When the reaction N2H4* → 2 NH2* on Ir(100) is calculated with harmonic transition-state theory on RPBE//rev-vdW-DF2, the log10(kf/s⁻¹) at 200 °C is 11.5, the log10(kf/s⁻¹) at 300 °C is 11.9, the log10(kf/s⁻¹) at 400 °C is 12.1, the log10 of the site-normalized backward rate constant in s⁻¹ at unit coverages, 300 °C is -6.2 and the log10 of the reaction probability per gas-surface collision at 300 °C is 0.0.